First-principles data

* low-density amorphous InGaZnO4 (5.24 g/cm³), O atom (bonded to 1 In and 2 Ga; 3.54 Å from the defect) at an O vacancy holding one H (charge +1; as H on metal; the missing O was bonded to 1 In and 2 Zn; nearest metals In at 1.9 Å, Zn at 2.2 Å, Zn at 2.3 Å, Zn at 3.3 Å and In at 4.1 Å): HSE06 on r2SCAN geometries (remark: such values missed their lab check; a learned potential made the glass; includes a lasting rearrangement of the glass) C_Q(¹⁷O) 6.32 MHz